Computed values

When osmium selenide (OsSe2) [Pnnm] is calculated with HSE06+D3, the computed bandgap is 1.22 eV.

When rubidium palladium bismuth arsenide (Rb2PdBiAs) [Ama2] is calculated with r2SCAN, the enthalpy of formation is -0.54 eV per atom.

When intermetallic CaIr4Ga2 [P42/mnm] is calculated with r2SCAN, the average volume per atom is 16.5 Å3/atom.

When hafnium telluride (Hf2Te) [C2/m] is calculated with r²SCAN+rVV10, the ρ_calc is 11.29 g cm⁻³, the signed distance to the hull of all other phases (positive above) is 4 meV atom⁻¹, the cohesive energy (E_coh) is 5.88 eV per atom and the DOS at E_F is 0.44 per eV per atom.